With hybrid DFT (HSE06), we obtain for ordered SnS₁.₇₅Te₀.₂₅ [P3m1] (remark: doubtful: the cells may differ in a second way, such as a distortion that only some of them made, so their differences needn't come from the stated change) a theoretical electronic band gap of 0.0 eV.
Calculations on rock-salt YTe [Fm-3m] with DFT (PBEsol) yield a second-order elastic constant C44 of 7.99 GPa and a Poisson's ratio (Voigt–Reuss–Hill average) of 0.338.
Calculations on CsSbN2 [Fd-3m] (at 1 GPa) with evGW0@r2SCAN yield a theoretical minimum direct band gap of 1.883 eV.
With DFT (r2SCAN), we obtain for TiIrO4 [Cmmm] a volume per atom of 11 Å³ per atom.